Simulation summary

WC gives FeNi<sub>5</sub> (space group P-6m2) a net moment of 0.94 μB/atom.

HSE06+D3(BJ) gives Sc<sub>3</sub>VO<sub>4</sub>Br<sub>4</sub> (space group Fmm2) (6 GPa) a net moment of 0.17 μB/atom.

DFT (r2SCAN) gives Sr<sub>2</sub>Fe<sub>2</sub>OSe<sub>2</sub>F<sub>2</sub> (space group I4/mmm) (12 GPa) a net moment of 0.89 μB/atom.

HISS gives CuAgMnSiTe4 (space group I-4) a net moment of 0.62 μB/atom.

r2SCAN+SOC gives Ba<sub>2</sub>TiMnSe<sub>6</sub> (space group P-3m1) (ε<sub>biax</sub> = +1.5% in the (0001) plane) (remark: not the ground state) a net moment of 0.30 μB/atom.

PBEsol+SOC gives CuF<sub>3</sub> (space group C2/m) a net moment of 0.50 μB/atom.

DFT (r2SCAN) predicts that MoCu3 (space group Pm-3m) (remark: not the ground state) has a net moment of 0.54 μB/atom.

DFT (PBEsol) gives MgLa2VO6 (space group R-3) a net moment of 0.10 μB/atom.

PBEsol+SOC gives La<sub>2</sub>GaNiO<sub>6</sub> (space group R-3) a net moment of 0.10 μB/atom.

AM05 gives ZrNi<sub>3</sub>Si<sub>2</sub> (space group P6/mmm) a net moment of 0.00 μB/atom.

DFT (r2SCAN) predicts that YMn2Ga2C (space group P4/mmm) (under uniaxial strain of -2% in the [100] direction) has a net moment of 0.88 μB/atom.

hybrid DFT (HSE06) gives NaCl-type CrC (ε<sub>biax</sub> = +1.6% in the (110) plane) a net moment of 0.97 μB/atom.